Computed values

compound; space group; functional; remark; maximum zone-center phonon frequency (no LO-TO splitting) [cm^-1]
RbAlBiH; R3m, No. 160; PET-OMAD-S (machine-learned potential); without LO-TO splitting; 1540
Nb2WGe2; P4/mbm; DFT (PBEsol); without LO-TO splitting; 306
Cs₃K₂AgSb₂; R-3m, No. 166; DFT (PBEsol); without LO-TO splitting; 182
RhSn₂; Fm-3m, No. 225; PET-MAD-S 1.6 (machine-learned potential); without LO-TO splitting; 163
ZrAgAl; P-62m, No. 189; PET-OMAD-S (machine-learned potential); without LO-TO splitting; 313
GeSi11; P31m; GFN1-xTB (tight binding); without LO-TO splitting; 442
Hg₂ZnSb₂; P3m1, No. 156; r2SCAN meta-GGA; without LO-TO splitting; 129
Ta4W5; P-3m1; DFT (PBEsol); without LO-TO splitting; 200